Calculated properties

Calculations on the (001) face of FeCo2B (iron cobalt boride) in Pnma with r2SCAN meta-GGA yield a surface energy σ of 2.66 J/m².
Calculations on the (001) Sr2MgTeO6 surface in C2/m with r2SCAN+rVV10 yield a surface energy σ of 1.62 J/m².